Crystal; Case; Theory; Remark; Log10 of the uptake rate on Ru(0001) over that on SiOCH (150 °C); Log10 of the uptake rate on Ru(0001) over that on SiOCH (250 °C); Log10 of the uptake rate on Ru(0001) over that on SiOCH (350 °C)
bare Ru(0001) surface versus a methylated amorphous SiO2 surface used to model SiOCH, with 2.8 Si-CH3 and 1.4 OH per nm²; "initial uptake of bis(2,4-dimethylpentadienyl)ruthenium after the inhibitor (dimethylamino)trimethylsilane (100 Pa; a full layer wherever it stays), at 10 Pa precursor"; transition-state theory on r2SCAN+rVV10 (no better than guessing on published processes); "this method missed its lab check on sticking probabilities; first steps on ideal surfaces, not a film's selectivity; one patch of a glass that a learned potential made; the slab may have a lower form; this approach missed its lab check on selectivity; uptake on Ru(0001) may be too high"; 6.8; 5.2; 4.1